First-principles data

Task: estimate the r²SCAN result for monoclinic Pd₈GaAl₂ [C2/m].
Answer: interband ε2 at 3 eV 9.9 and interband ε2 at 5 eV 5.5

Task: estimate the r²SCAN+rVV10 result for Ba2Sr5Bi3P2 [I4/mmm].
Answer: interband ε2 at 3 eV 11 and interband ε2 at 5 eV 4.0

Task: estimate the r²SCAN result for Ca2Pd5Zn2Bi [P4/mbm].
Answer: interband ε2 at 3 eV 9.6 and interband ε2 at 5 eV 5.6

Q: What does r²SCAN+rVV10 give for monoclinic La₆Ge₂AsS₃ [C2/m]?
A: The interband ε2 at 3 eV is 7.5 and the interband ε2 at 5 eV is 7.0.

Q: What does r²SCAN give for Co2Pd [Fd-3m]?
A: The interband ε2 at 0.5 eV is 74, the interband ε2 at 0.75 eV is 29, the interband ε2 at 1 eV is 22, the interband ε2 at 1.25 eV is 21, the interband ε2 at 1.5 eV is 14 and the interband ε2 at 2 eV is 25.

Task: estimate the r²SCAN+rVV10 result for tetragonal La₄ZnSe₃ [I4/mmm].
Answer: interband ε2 at 0.5 eV 42, interband ε2 at 0.75 eV 26, interband ε2 at 1 eV 22, interband ε2 at 1.25 eV 17, interband ε2 at 1.5 eV 13 and interband ε2 at 2 eV 7.6

Q: What does r²SCAN give for Ag4ZnSn [P4/mmm]?
A: The interband ε2 at 0.5 eV is 76, the interband ε2 at 0.75 eV is 34, the interband ε2 at 1 eV is 31, the interband ε2 at 1.25 eV is 31, the interband ε2 at 1.5 eV is 28 and the interband ε2 at 2 eV is 16.

Q: What does r²SCAN give for hexagonal NbNiIr [P6₃/mmc]?
A: The interband ε2 at 3 eV is 29 and the interband ε2 at 5 eV is 11.

Task: estimate the r²SCAN result for tetragonal Y₄CON₂ [I4/mmm].
Answer: interband ε2 at 3 eV 5.5 and interband ε2 at 5 eV 4.5

Q: What does r²SCAN give for tetragonal Sr₂MgPt₄In₃ [P4̄m2]?
A: The interband ε2 at 3 eV is 7.7 and the interband ε2 at 5 eV is 4.6.

Q: What does r²SCAN give for CaY2Zn2 [P4/mbm]?
A: The interband ε2 at 3 eV is 4.2 and the interband ε2 at 5 eV is 5.8.

Task: estimate the r²SCAN result for Zr5AuZn4 [P4/mmm].
Answer: interband ε2 at 0.5 eV 60, interband ε2 at 0.75 eV 50, interband ε2 at 1 eV 39, interband ε2 at 1.25 eV 27, interband ε2 at 1.5 eV 23 and interband ε2 at 2 eV 23

Task: estimate the r²SCAN result for orthorhombic Zr₂Pt₃Si₄ [Cmce].
Answer: interband ε2 at 3 eV 15 and interband ε2 at 5 eV 11

Q: What does r²SCAN give for cubic ScNiRhGa [F4̄3m]?
A: The interband ε2 at 3 eV is 13 and the interband ε2 at 5 eV is 13.

Q: What does r²SCAN give for tetragonal MgZrRh₂ [P4/mmm]?
A: The interband ε2 at 0.5 eV is 55, the interband ε2 at 0.75 eV is 48, the interband ε2 at 1 eV is 42, the interband ε2 at 1.25 eV is 37, the interband ε2 at 1.5 eV is 29 and the interband ε2 at 2 eV is 16.

Task: estimate the r²SCAN result for tetragonal Y₂Ni₄CuP₃ [P4̄m2].
Answer: interband ε2 at 0.5 eV 65, interband ε2 at 0.75 eV 39, interband ε2 at 1 eV 29, interband ε2 at 1.25 eV 20, interband ε2 at 1.5 eV 20 and interband ε2 at 2 eV 12

Q: What does r²SCAN+rVV10 give for La2ZnSnBi3 [P-4m2]?
A: The interband ε2 at 3 eV is 17 and the interband ε2 at 5 eV is 7.5.

Task: estimate the r²SCAN result for triclinic MoGaAl [P1].
Answer: interband ε2 at 3 eV 15 and interband ε2 at 5 eV 17

Q: What does r²SCAN give for AgAu3Sn2 [Cmcm]?
A: The interband ε2 at 0.5 eV is 94, the interband ε2 at 0.75 eV is 60, the interband ε2 at 1 eV is 45, the interband ε2 at 1.25 eV is 38, the interband ε2 at 1.5 eV is 25 and the interband ε2 at 2 eV is 19.

Q: What does r²SCAN give for rhombohedral Ti₃NbC₂ [R3̄m]?
A: The interband ε2 at 0.5 eV is 34, the interband ε2 at 0.75 eV is 27, the interband ε2 at 1 eV is 29, the interband ε2 at 1.25 eV is 25, the interband ε2 at 1.5 eV is 25 and the interband ε2 at 2 eV is 18.

Q: What does r²SCAN give for hexagonal Mg₂Ag₃Ge [P6₃/mmc]?
A: The interband ε2 at 0.5 eV is 36, the interband ε2 at 0.75 eV is 34, the interband ε2 at 1 eV is 32, the interband ε2 at 1.25 eV is 38, the interband ε2 at 1.5 eV is 44 and the interband ε2 at 2 eV is 25.

Q: What does r²SCAN give for orthorhombic Hf₂CuGa [Amm2]?
A: The interband ε2 at 0.5 eV is 40, the interband ε2 at 0.75 eV is 36, the interband ε2 at 1 eV is 32, the interband ε2 at 1.25 eV is 25, the interband ε2 at 1.5 eV is 17 and the interband ε2 at 2 eV is 12.

Task: estimate the r²SCAN result for hexagonal La₃RhSn₃Ge₂ [P6̄2m].
Answer: interband ε2 at 0.5 eV 56, interband ε2 at 0.75 eV 40, interband ε2 at 1 eV 27, interband ε2 at 1.25 eV 25, interband ε2 at 1.5 eV 29 and interband ε2 at 2 eV 18

Task: estimate the r²SCAN result for rhombohedral La₄Zn₃Al [R3̄m].
Answer: interband ε2 at 3 eV 8.3 and interband ε2 at 5 eV 5.6

Q: What does r²SCAN give for Nb12MoAl3 [Pmmm]?
A: The interband ε2 at 0.5 eV is 137, the interband ε2 at 0.75 eV is 81, the interband ε2 at 1 eV is 64, the interband ε2 at 1.25 eV is 49, the interband ε2 at 1.5 eV is 40 and the interband ε2 at 2 eV is 29.

Q: What does r²SCAN give for SrCu2Sn2 [C2/m]?
A: The interband ε2 at 3 eV is 15 and the interband ε2 at 5 eV is 6.4.

Q: What does r²SCAN+rVV10 give for monoclinic Y₆Sn₂AsTe₃ [C2/m]?
A: The interband ε2 at 0.5 eV is 2.1, the interband ε2 at 0.75 eV is 4.2, the interband ε2 at 1 eV is 7.4, the interband ε2 at 1.25 eV is 11, the interband ε2 at 1.5 eV is 12 and the interband ε2 at 2 eV is 10.

Q: What does r²SCAN give for orthorhombic ZrGa₆Al [Cmmm]?
A: The interband ε2 at 3 eV is 22 and the interband ε2 at 5 eV is 6.7.

Task: estimate the r²SCAN result for tetragonal Pd₅AuBi [P4/mmm].
Answer: interband ε2 at 3 eV 11 and interband ε2 at 5 eV 5.0

Task: estimate the r²SCAN result for Mn4Zn5 [I4/mmm].
Answer: interband ε2 at 3 eV 17 and interband ε2 at 5 eV 9.5

Q: What does r²SCAN give for cubic RuIrGaSi [F4̄3m]?
A: The interband ε2 at 3 eV is 16 and the interband ε2 at 5 eV is 8.7.

Task: estimate the r²SCAN result for orthorhombic V₃Cr₂B₆ [Cmmm].
Answer: interband ε2 at 0.5 eV 86, interband ε2 at 0.75 eV 49, interband ε2 at 1 eV 39, interband ε2 at 1.25 eV 32, interband ε2 at 1.5 eV 24 and interband ε2 at 2 eV 20